First-principles data

crystal	space group	case	theory	remark	change in rigid work of separation per Sc atom relative to the pure crystal [eV]	peak tensile stress in unrelaxed cleavage [GPa]	relative change in peak traction with respect to the pure crystal [%]
Rh	Fm-3m	(111) cleavage through a layer of substitutional Sc on Rh sites, Sc areal density 4.0 nm⁻², i.e. 1 per 4 in-plane primitive cells, uncharged cell, interlayer spacing 2.19 Å at the cut	r2SCAN	not checked against measurements; r2SCAN probably overstates the clean faces' magnetism	-0.11	32.2	-6.6